First-principles data

When Mg4NiAg3Sb4 [P-43m] is calculated with DFT (PBEsol) (remark: doubtful), the energy of mixing from MgNiSb and MgAgSb in the F-43m structure is -3.534 meV/atom.